Computed values

At the r2SCAN meta-GGA level, Sr2Pt3O8 (space group C2/m, no. 12) shows an ε(0) of 8.9.
According to r2SCAN meta-GGA, beta-Y2NCl3 has an average on-site IFC (Y) of 190 N/m, an average on-site IFC (N) of 196 N/m and an average on-site IFC (Cl) of 74 N/m.
At the r2SCAN meta-GGA level, AlCrSe3 (space group Pnma, no. 62) (at 300 K) shows a phonon thermal conductivity along the a axis of 6.4 W/mK, a b-direction phonon thermal conductivity k_ph of 24 W/mK and a lattice thermal conductivity along [001] of 6.6 W/mK.
According to r2SCAN meta-GGA, YOF (space group Pnma) (at 600 K) has a phonon thermal conductivity along the a axis of 3.8 W/mK, a b-direction phonon thermal conductivity k_ph of 4.5 W/mK and a lattice thermal conductivity along [001] of 3.9 W/mK.
According to r²SCAN+rVV10, CoCrS2 (space group P-4m2, no. 115) (at 300 K) has a κ-weighted median phonon group velocity for transport along the least conductive direction of 1.1 km/s and a median lifetime of the phonons responsible for heat conduction along the hardest heat-flow direction of 54 ps.
According to r2SCAN meta-GGA, the Te 3d core level of Chevrel-phase Mo3Te4 (reference: NiTe2, in space group 164) has a core-electron binding energy (CEBE) measured from the Fermi level of 572.08 eV, a core-level shift of -0.54 eV, an initial-state core-level shift of -0.92 eV and a final-state screening contribution to the chemical shift of 0.39 eV.
According to r2SCAN meta-GGA, gallium orthotantalate (space group C2/m, no. 12) has an isochoric specific heat capacity (298 K) of 0.353 J/(g K).
At the r²SCAN+rVV10 level, C10H6CoN6NaO8 (space group P-1, no. 2) shows a Na phonon band center of 186 1/cm, a Co phonon band center of 354 1/cm, a C phonon band center of 895 1/cm, an O phonon band center of 490 1/cm, a N phonon band center of 778 1/cm and a H phonon band center of 1687 1/cm.
At the r2SCAN meta-GGA level, HfAu (space group P4/nmm, no. 129) shows a vib. free energy (50 K) of 19 meV/atom, a vib. free energy (100 K) of 13 meV/atom, a vib. free energy (200 K) of -14 meV/atom, a vib. free energy (298 K) of -53 meV/atom, a vib. free energy (600 K) of -216 meV/atom and a vib. free energy (1000 K) of -493 meV/atom.
At the r2SCAN meta-GGA level, LaIr2As2 (space group P4/nmm, no. 129) shows an atomic volume of 18.7 Å^3/atom.
According to HSE06+SOC, holes in rhombohedral tetraboron carbide has a thermopower at 900 K for a doping level of 1e+18 cm⁻³ of 764 uV/K, a thermopower at 900 K for a doping level of 1e+19 cm⁻³ of 566 uV/K, a thermopower at 900 K for a doping level of 1e+20 cm⁻³ of 368 uV/K and a thermopower at 900 K for a doping level of 1e+21 cm⁻³ of 173 uV/K.
In the lab, Na4UO2(CO3)3 (phase not stated) shows a refractive index of 1.645 (at 589 nm, middle principal value). At the r2SCAN meta-GGA level, čejkaite (tetrasodium uranyl tricarbonate) (space group Cc, no. 9) shows an ε_∞ of 2.65, an ε_ion of 4.24, a refractive index (RI) of 1.63, a birefringence δ of 0.156, a reflectivity below the band gap of 0.057 and an electronic part of the polarisability (α_el) of 20.2 Å³ per formula unit.